Computed values

- hexagonal tantalum phosphide TaP in P-62m: SevenNet-0 (machine-learned potential) (remark: doubtful: it relaxed to a cell whose proportions differ from the given one's by over 8%) enthalpy of formation -0.3 eV/atom
- CdZnC4N4S4 in I-4, +2.4% uniaxial strain along [001]: PBE hole effective mass (harmonic mean over directions) 5.774 m0
- trigonal magnesium copper selenide MgCuSe2 in P3m1: PET-MAD-S 1.6 (machine-learned potential) wavenumber of the lowest-lying optical phonon at the Brillouin zone centre (negative if imaginary) 56.94 1/cm
- monoclinic AsBi4BrO4 in C2/m: PBE smallest first-neighbour distance of bismuth 2.227 Å, d_max from Bi to its first coordination shell 2.445 Å
- L12 Ag3Au in Pm-3m: r2SCAN (remark: doubtful) avg. Fermi velocity vF 11.34 10⁵ m/s
- cubic sodium tantalum sulfide Na3TaS4 in P-43m: HSE06@PBE computed minimum direct band gap 4.553 eV
- rhombohedral cadmium titanium tin oxide Cd2TiSnO6 in R3, -2% (0001) biaxial strain: PET-OMAD-S (machine-learned potential) strain energy per atom 9.109 meV/atom, average of the two in-plane principal stresses (tension taken as positive) -5.963 GPa
- CdZn3SeTe3 in P3m1, at 1.5 GPa: HSE06@PBE computed band-gap energy 1.0 eV